DFT results

Task: estimate the PBEsol on HSE06 geometries result for La incorporated on the Zr sublattice in monoclinic zirconia (spin-3/2 center with charge +2 and roughly C1 symmetry) (remark: a lower, rearranged state exists).
Answer: sum of La atomic spin populations 0.05 electrons, sum of O atomic spin populations 3.05 electrons and sum of Zr atomic spin populations -0.10 electrons

Q: What does PBEsol on HSE06 geometries give for a La vacancy in A-type lanthanum oxide (-2 charge state, S = 1/2, symmetry close to Cs) (remark: this charge is never the stable one; the state is in doubt)?
A: The sum of La atomic spin populations is 0.00 electrons and the sum of O atomic spin populations is 1.00 electrons.